Simulation summary

clean CoSi2(111) with the surface stacking sequence Si/Co/Si, I atom (in HfI3; bonded to Hf) of reacted HfI4 (split into HfI3 (on Co and Si) and I (on Co and Si)), coverage 0.91 × 10¹⁴ cm⁻²
functional: r2SCAN+rVV10
remark: other products may be lower
I–Hf bond length: 2.74 Å
height h above the top non-H atom of the adsorbate-free slab: 3.5 Å